Calculated properties

H_i defect in amorphous In-Ga-Sn oxide, cation ratio In:Ga:Sn = 4:1:1 (defect charge -1, H bridging two In at 1.77 and 2.36 Å, H to nearest O 2.26 Å) was studied in r2SCAN meta-GGA (remark: a learned potential made the glass; this method's wavenumbers just missed their lab check), where its highest harmonic wavenumber of H equals 1626 cm-1 and its Bader charge of H equals -0.39 e.
Within r2SCAN meta-GGA, interstitial H in amorphous In-Zn oxide (In:Zn = 1:2) (charge -1, with H bonded to Zn at 1.73 Å, Zn at 1.75 Å, Zn at 1.77 Å, and 2.39 Å from the nearest O) (remark: a learned potential made the glass; this method's wavenumbers just missed their lab check) is found to have a highest harmonic wavenumber of H of 1332 cm-1 and a Bader charge of H of -0.43 e.
Within r2SCAN meta-GGA, one H substituting for O in amorphous In-Ga-Zn oxide (In:Ga:Zn = 1:2:1) (+1 charge state, H–Ga bond length 1.59 Å, shortest H···O distance 2.64 Å) (remark: a learned potential made the glass; this method's wavenumbers just missed their lab check) is found to have a highest harmonic wavenumber of H of 1803 cm-1 and a Bader charge of H of -0.43 e.
Within r2SCAN meta-GGA, an O vacancy holding one H in amorphous In-Ga oxide (In:Ga = 1:2) (charge -1, with H bonded to In at 1.71 Å, In at 2.33 Å, and 2.33 Å from the nearest O) (remark: a learned potential made the glass; this method's wavenumbers just missed their lab check) is found to have a highest harmonic wavenumber of H of 1894 cm-1 and a Bader charge of H of -0.41 e.